1. tetragonal LiMnCrO$_4$ in P4$_1$22, #91, double counting: fixed, bands: r2scan, kelvin: 600, wavelength: 633: r²SCAN+DMFT at 600 K with no U on the anions and a fixed double counting, paramagnetic, at long wavelengths n(ω→0) from DMFT 2.76
2. CoSc3O6 in R-3: r²SCAN+rVV10 volume per atom 10.9 Å3/atom
3. Ba3Sr2In2Se6 in R-3m: DFT-r2SCAN formation enthalpy -1.91 eV atom⁻¹
4. Be2GeO4 in Pnma: r²SCAN, at 300 K with vibrations r2SCAN volume at room temperature including vibrational effects 9.41 Å3/atom
5. Ba2MgBi2F2 in P4/nmm: r²SCAN+rVV10, for the best-conducting or the mean polarisation lowest plasmon excitation energy (polarization-averaged or polarized along the best-conducting direction) 1.72 eV
6. FeCoNiGa in F-43m: DFT-r2SCAN magnetic moment per atom 1.35 μ_B/atom
7. tetragonal ZrMo$_4$Ge$_3$ in I4/mcm, #140: DFT-r2SCAN shear modulus G 59 GPa, elastic modulus 161 GPa
8. LuSc3Ir4 in Im-3m: DFT-r2SCAN volume per atom 17.1 Å3/atom